DFT results

According to HSE06, the Pb3SSe2 (010) surface in P21/m, #11 (4.3 Å film) has a surface formation energy of 0.17 J m-2.
At the PBEsol level, the PtTl2Cl5Br (100) surface in I4mm, #107 (6.9 Å film) shows a surface formation energy of 0.08 J m-2.
According to PET-MAD-S 1.6 (machine-learned potential), the Rh3Ta2 (010) surface in Fdd2, #43 (13.1 Å film) has a surface formation energy of 2.86 J m-2.
At the PET-OMAD-S (machine-learned potential) level, the CuScSe2 (001) surface in C2/m, #12 (11.7 Å film) shows a surface formation energy of 0.24 J m-2.
At the r2SCAN+SOC level, the AlRuZr (100) surface in Cmcm, #63 (4.1 Å film) (remark: doubtful: it includes the strain energy of another functional's geometry) shows a surface formation energy of 2.09 J m-2.
According to PBEsol, the (110) surface of CaZnP in C2/m (14.9 Å film) has a surface formation energy of 1.15 J m-2.
At the r2SCAN+SOC level, the Bi2SnZn (110) surface in I-42d, #122 (4.6 Å film) (remark: doubtful: it includes the strain energy of another functional's geometry) shows a surface formation energy of 0.35 J m-2.
At the PBEsol level, the FeVTa2 (110) surface in Fm-3m, #225 (8.7 Å film) shows a surface formation energy of 2.88 J m-2.
According to HSE06, the ZnCu3Ca2 (10-10) surface in P63/mmc, #194 (4.6 Å film) (remark: doubtful: it includes the strain energy of another functional's geometry) has a surface formation energy of 0.61 J m-2.
According to r2SCAN+D3(BJ)-ATM, the Ba4SbTe2Cl (100) surface in I4/mmm, #139 (13.7 Å film) has a surface formation energy of 0.37 J m-2.
At the PBEsol+D3(BJ) level, the AlGaBa (11-20) surface in P-6m2, #187 (8.9 Å film) (remark: doubtful: it includes the strain energy of another functional's geometry) shows a surface formation energy of 1.09 J m-2.
At the r2SCAN+SOC level, the (100) surface of Pt2Ag in P21/m (8.1 Å film) (remark: doubtful: it includes the strain energy of another functional's geometry) shows a surface formation energy of 1.43 J m-2.
According to PBEsol, the (100) surface of GdPt2Ge2 in P4/nmm (4.3 Å film) has a surface formation energy of 1.16 J m-2.
According to PBEsol, the NiCoGe (10-10) surface in P-62m, #189 (22.8 Å film) (remark: doubtful) has a surface formation energy of 2.04 J m-2.
According to PBEsol, the Pd2La2SiAs (11-20) surface in P-6m2, #187 (6.4 Å film) has a surface formation energy of 1.39 J m-2.
According to HSE06, the Ru2V3 (110) surface in P4/mmm, #123 (4.2 Å film) (remark: doubtful: it includes the strain energy of another functional's geometry) has a surface formation energy of 2.77 J m-2.
According to PBEsol, the (100) surface of KNaCdSnS4 in I-4 (10.5 Å film) has a surface formation energy of 0.32 J m-2.
According to r2SCAN+SOC, the (11-20) surface of YAuSi in P-6m2 (4.3 Å film) has a surface formation energy of 1.53 J m-2.
At the r2SCAN level, the NbTiSi4 (100) surface in C2/m, #12 (13.6 Å film) shows a surface formation energy of 1.64 J m-2.
At the optB86b-vdW level, the AgYS2 (001) surface in P-421m, #113 (16.3 Å film) (remark: doubtful: it includes the strain energy of another functional's geometry) shows a surface formation energy of 0.74 J m-2.
At the HISS level, the (110) surface of NbNi2Al in P4/mmm (13.7 Å film) (remark: doubtful: it includes the strain energy of another functional's geometry) shows a surface formation energy of 2.20 J m-2.
According to PBEsol, the ZnNa2SiSe4 (100) surface in I-4, #82 (13.3 Å film) has a surface formation energy of 0.27 J m-2.
At the PBEsol level, the BiMnSe2Br (001) surface in Pnma, #62 (12.7 Å film) (remark: not the ground state) shows a surface formation energy of 0.38 J m-2.
According to PET-OMat-S (machine-learned potential), the (010) surface of AgInZrTe3 in P21/m (10.2 Å film) has a surface formation energy of 0.28 J m-2.